Simulation summary

As measured, Mg3N2 (Ia-3) has a band gap of 2.8 eV (anti-bixbyite). According to HSE06, Mg3N2 (Ia-3) has a calculated electronic band gap of 2.78 eV. At the HSE06 level, SrTeO4 (Pbcn) shows a calculated smallest direct band-gap energy E_g,dir of 4.46 eV, a volumetric mass density of 5.01 g/cc and an energy relative to the most stable decomposition products of -130 meV per atom. According to r2SCAN+rVV10, the (112) surface of ordered Mg0.5Zn0.5S (P-4m2) has a specific surface energy of 0.72 J m-2. At the an optimally tuned hybrid with spin-orbit coupling level, Ba3ZnO4 (R-3c) shows a calculated electronic band gap of 4.10 eV.